According to PBEsol, a neutral Ti self-interstitial (Ti_i) in S8Sn3Ti [R-3m, No. 166] (24-atom cell, from the pure elements) has a defect formation energy of -2.50 eV.
At the LDA level, a neutral Cl self-interstitial (Cl_i) in TlCl (thallium chloride) [Fm-3m, No. 225] (32-atom cell, Cl-rich) (remark: doubtful: it includes the strain energy of another functional's geometry) shows a defect formation energy of -0.11 eV.
At the SevenNet-l3i5+D3(BJ) (machine-learned potential) level, a neutral Pt vacancy (V_Pt) in vacancy-ordered double perovskite cesium platinum iodide (36-atom cell, from the pure elements) shows a defect formation energy of 2.01 eV.
At the PBEsol+D3 level, a neutral N vacancy (V_N) (site 1 of 4) in α-silicon nitride (28-atom cell, N-rich) (remark: doubtful: it includes the strain energy of another functional's geometry) shows a defect formation energy of 6.07 eV.
At the PBE+D3(BJ) level, a neutral Se vacancy (V_Se) in CuSe (copper(II) selenide) [P4/nmm, No. 129] (32-atom cell, Se-rich) shows a defect formation energy of 1.67 eV.
At the PBEsol level, neutral antisite As on the Al sublattice (As_Al) in AlAs3In2 [I-4m2, No. 119] (30-atom cell, from the pure elements) (remark: doubtful) shows a defect formation energy of 1.91 eV.
At the LDA level, a neutral S vacancy (site 4 of 5) in W2Mo2S5Se3 [P3m1] (36-atom cell, from the pure elements) (remark: doubtful: it includes the strain energy of another functional's geometry) shows a defect formation energy of 3.69 eV.
According to WC, a neutral Ge vacancy (V_Ge) (site 4 of 6) in Ge6Si5Sn [Cm, No. 8] (36-atom cell, from the pure elements) (remark: doubtful: it includes the strain energy of another functional's geometry) has a defect formation energy of 2.16 eV.